DFT results

formula	symmetry	method	remark	result
LaSc5Ru4	P4/mmm, #123	DFT-r2SCAN	-	La 5d PDOS per atom integrated over occupied states 2.6; band center ε_5d − E_F of occupied La states -1.03 eV; La 4f PDOS per atom integrated over occupied states 0.1; band center ε_4f − E_F of occupied La states -0.63 eV; Sc 3d PDOS per atom integrated over occupied states 1.8; band center ε_3d − E_F of occupied Sc states -1.76 eV
Ba2CeUO6	I4/m, #87	r2SCAN+U	-	in-plane (ab) electron effective mass 2.2 m0; electron effective mass m_e* along the c direction 3.0 m0
NaTl2F7	R-3m, #166	DFT-r2SCAN	-	electric field gradient V_zz at Na 0.022 ×10²¹ V/m²; sodium electric field gradient (EFG) asymmetry parameter 0.00; size of the Na NMR quadrupolar coupling C_Q 0.056 MHz; position of the highest-frequency peak in the sodium NQR spectrum 0.028 MHz; electric field gradient V_zz at Tl -18.4 ×10²¹ V/m²; thallium electric field gradient (EFG) asymmetry parameter 0.00
C10H8F3NO3S	P21	r2SCAN+rVV10	-	formation enthalpy -0.5 eV per atom
Ba3CeMgS6	R-3c, #167	DFT-HSE06	-	computed smallest direct gap 2.21 eV; computed band gap including spin-orbit coupling 2.07 eV; computed smallest direct gap including spin–orbit coupling (SOC) 2.07 eV
C12H22BN	P21	r2SCAN+rVV10	-	E(VB) − E(VB−1) 0.00 eV
BaNiIrZn	R3m, #160	DFT-r2SCAN	metallic, and in good metals electrons carry most of the heat	electronic thermal conductivity from the Wiedemann–Franz law at 300 K 22 W/mK; bulk-to-shear modulus ratio 3.29; v_l 3.60 km/s; shear wave velocity 1.67 km/s; average sound velocity 1.88 km/s; Debye temperature (Θ_D) 201 K; minimum phonon thermal conductivity 0.49 W/mK
NaCaMnBr6	P312	r2SCAN+U+rVV10	-	computed band gap 0.0 eV
SrAg3F12	R-3c, #167	DFT-r2SCAN	-	DOS(E_F) 0.57 per eV per atom
Ce(BH4)3	Fm-3c, #226	DFT-r2SCAN	-	NN B–H separation 1.23 Å; NN Ce–H separation 2.43 Å
HfPdPtCu	I-4m2	DFT-r2SCAN	-	formation enthalpy -0.8 eV per atom
AgInMoO5	C2/c, #15	DFT-r2SCAN	-	Ag 4d PDOS per atom integrated over occupied states 9.9; VBM-referenced center of mass of the occupied Ag 4d partial DOS -1.55 eV; In 5s PDOS per atom integrated over occupied states 0.5; VBM-referenced center of mass of the occupied In 5s partial DOS -5.53 eV; In 5p PDOS per atom integrated over occupied states 0.7; VBM-referenced center of mass of the occupied In 5p partial DOS -4.26 eV